Formula, Space group, Case, Functional, Remark, Result, expt.
HfSn₂S₂Se₄, "P3m1, no. 156", -, r2SCAN+D3(BJ), -, orientationally averaged effective hole mass (harmonic average) 0.592 m0; VRH shear modulus G 21.73 GPa; VRH Young's modulus 53.81 GPa; second-order elastic constant C11 125.6 GPa; second-order elastic constant C12 30.25 GPa, -
YGaI₂Cl₂, "P1̄, no. 2", -, r2SCAN+rVV10, -, orientationally averaged effective hole mass (harmonic average) 0.777 m0, -
SeS, P1, +3% biaxial strain in the (001) plane, DFT (LDA), doubtful, orientationally averaged effective hole mass (harmonic average) 0.968 m0, -
Pb2Sn2MgCdS6, C2, -, DFT-PBEsol, doubtful: the gap is so narrow that the bands may be inverted, orientationally averaged effective hole mass (harmonic average) 0.217 m0, -
C₁₀H₁₄O₄Pt, "P1̄, no. 2", -, HISS, doubtful, orientationally averaged effective hole mass (harmonic average) 1.926 m0, -
Mg₂Cd₈S₆TeSe₃, "Pm, no. 6", external pressure of 6 GPa, TASK, -, orientationally averaged effective hole mass (harmonic average) 0.608 m0, -
LaCoH₆, "R3̄m, no. 166", -, PBEsol+SOC, doubtful, orientationally averaged effective hole mass (harmonic average) 4.532 m0, -
CdHg₃Zn₄S₈, "P3m1, no. 156", -, DFT (LDA), doubtful: the gap is so narrow that the bands may be inverted, orientationally averaged effective hole mass (harmonic average) 0.174 m0, -
BeCd₄S₅, "I4̄, no. 82", (001)-plane biaxial strain: +1.5%, DFT-r2SCAN, -, orientationally averaged effective hole mass (harmonic average) 0.433 m0; strain energy 1.806 meV atom⁻¹; average in-plane stress (tensile positive) 0.933 GPa, -
hexagonal WO₃, "P6/mmm, no. 191", "(112̄0) biaxial strain, ε_∥ = +2%, ε_⊥ = 0", LAK, doubtful, orientationally averaged effective hole mass (harmonic average) 1.895 m0, -
In₂ZrCl₆, "P3̄m1, no. 164", -, SCAN+rVV10, -, orientationally averaged effective hole mass (harmonic average) 0.922 m0, -
Sc₂TaNbO₈, "Pnc2, no. 30", -, DFT-PBEsol, doubtful, orientationally averaged effective hole mass (harmonic average) 1.932 m0, -
KNiSbBr₂Cl₄, "C2, no. 5", -, DFT-PBEsol, -, orientationally averaged effective hole mass (harmonic average) 3.049 m0; VRH shear modulus G 3.38 GPa; VRH Young's modulus 9.49 GPa; maximum spin magnetic moment on a single atom 1.437 μ_B; ν (Hill average) 0.403; longitudinal acoustic velocity (polycrystalline average) 2.527 km/s, -
InGa7Se7S, P3m1, +1% biaxial strain in the (0001) plane, r2SCAN+D3(BJ), -, orientationally averaged effective hole mass (harmonic average) 0.310 m0; strain energy 1.736 meV atom⁻¹; average in-plane stress (tensile positive) 1.224 GPa, -
SiO₂, "Cc, no. 9", (001)-plane biaxial strain: -0.75%, SCAN+rVV10, doubtful, orientationally averaged effective hole mass (harmonic average) 2.378 m0, -
Bi₂Te₃, "P3̄m1, no. 164", (0001)-plane biaxial strain: +2%, r2SCAN+D3(BJ), -, orientationally averaged effective hole mass (harmonic average) 0.291 m0; strain energy 5.766 meV atom⁻¹; average in-plane stress (tensile positive) 1.280 GPa, unstrained Bi2Te3 (R-3m): hole mass = 0.21 m_e (300 K)